Calculated properties

With r²SCAN, we obtain for the (100) surface of Ta2B (I4/mcm) (top layer a half-occupied layer of B, then Ta) a work function of 4.27 eV.